Simulation summary

Formula  Space group  System  Functional  Remark  Result
monoclinic ordered Ta<sub>0.125</sub>Nb<sub>0.875</sub>As<sub>0.375</sub>P<sub>0.625</sub>  No. 5  -  HSE06 hybrid DFT  -  theoretical gap between filled and empty levels 0.061 eV
orthorhombic InS  No. 58  niobium incorporated on the indium sublattice, 1/16 substitution  HSE06 hybrid DFT  doubtful  theoretical gap between filled and empty levels 0.000 eV; net spin moment of the cell 1.997 μB; largest spin moment on one atom 1.234 μB
MgO  Fm-3m  Se substituting for Mg, 1 in 27  DD-r2SCANH  -  theoretical gap between filled and empty levels 4.185 eV; net spin moment of the cell 2 μB; largest spin moment on one atom 0.751 μB
Sc3BSn  R-3m  -  HSE06 hybrid DFT  -  theoretical gap between filled and empty levels 0.000 eV
rhombohedral Sr<sub>2</sub>NH  No. 166  neutral strontium-site vacancy, 28-atom simulation cell  SOGGA11-X  -  theoretical gap between filled and empty levels 2.238 eV; net spin moment of the cell 2 μB; largest spin moment on one atom 0.448 μB
In6N2P3As  Cm  Te substituting for As, 1 in 4  HSE06 hybrid DFT  -  theoretical gap between filled and empty levels 0.000 eV
monoclinic AgNCO  No. 11  arsenic incorporated on the oxygen sublattice, 1/8 substitution  optB86b-vdW  -  theoretical gap between filled and empty levels 0.000 eV
orthorhombic Si<sub>3</sub>Ge<sub>2</sub>Sn  No. 25  neutral silicon antisite on the tin site (site 1 of 2), 24-atom simulation cell  AM05  -  theoretical gap between filled and empty levels 0.167 eV
rhombohedral HgIn<sub>4</sub>As<sub>4</sub>Se  No. 160  lead incorporated on the indium sublattice (site 2 of 4), doped with 3.57% lead  DFT (PBEsol)  -  theoretical gap between filled and empty levels 0.000 eV
orthorhombic Bi<sub>2</sub>Fe<sub>4</sub>O<sub>9</sub>  No. 55  -  SOGGA  not the ground state; doubtful: the moment doesn't fit the electron count, so bands are partly filled on this k-mesh  theoretical gap between filled and empty levels 0.000 eV
Fr2CdTe2  Ibam  Sb substituting for Te, 1 in 12  vdW-DF2  -  theoretical gap between filled and empty levels 0.163 eV
CsFeF4  Pbcm  Rb substituting for Cs, 1 in 4  DFT (PBEsol)  not the ground state  theoretical gap between filled and empty levels 0.142 eV; theoretical widest gap near the Fermi level 0.337 eV
C3N  Cmmm  neutral C-on-N antisite, 32-atom cell  r2SCAN+D4  doubtful: the moment doesn't fit the electron count, so bands are partly filled on this k-mesh  theoretical gap between filled and empty levels 0.000 eV
antifluorite Mg<sub>2</sub>Si  -  -  LDA (VWN)  -  theoretical gap between filled and empty levels 0.143 eV
wolframite NiWO<sub>4</sub>  -  -  AM05  not the ground state  theoretical gap between filled and empty levels 0.259 eV
orthorhombic CuIrGeS<sub>4</sub>  No. 74  neutral sulfur antisite on the iridium site, 28-atom simulation cell  DFT-LDA  -  theoretical gap between filled and empty levels 0.000 eV
trigonal CsCu<sub>3</sub>S<sub>2</sub>  No. 164  chlorine incorporated on the sulfur sublattice, 1/12 substitution  r2SCAN0  -  theoretical gap between filled and empty levels 2.032 eV; net spin moment of the cell 1 μB; largest spin moment on one atom 0.132 μB
titanite-type CaGe2O5  C2/c  Cu substituting for Ge (4-fold site), 1 in 8  DD-RSH-CAM  -  theoretical gap between filled and empty levels 3.519 eV; net spin moment of the cell 3 μB; largest spin moment on one atom 1.035 μB
rhombohedral Ga<sub>4</sub>BAs<sub>5</sub>  No. 160  -  DFT-LDA  -  theoretical gap between filled and empty levels 0.032 eV
orthorhombic FeSi<sub>2</sub>  No. 64  cadmium incorporated on the silicon sublattice (site 2 of 2), doped with 6.25% cadmium  r2SCAN+rVV10  -  theoretical gap between filled and empty levels 0.065 eV
monoclinic In<sub>6</sub>PSb<sub>5</sub>  No. 8  neutral indium-site vacancy (site 5 of 6), 36-atom simulation cell  HSE06 hybrid DFT  -  theoretical gap between filled and empty levels 0.000 eV
B-Ta<sub>2</sub>O<sub>5</sub>  No. 15  silver incorporated on the tantalum sublattice, 1/8 substitution  DSH  -  theoretical gap between filled and empty levels 2.537 eV
Bi3Te2Se  P-3m1  Sb substituting for Bi (site 2 of 3), 1 in 18  HSE06 hybrid DFT  -  theoretical gap between filled and empty levels 0.000 eV
tetragonal Ag<sub>6</sub>GeSO<sub>8</sub>  No. 141  gold incorporated on the silver sublattice (5-fold site), 1/12 substitution  r2SCAN0  -  theoretical gap between filled and empty levels 2.084 eV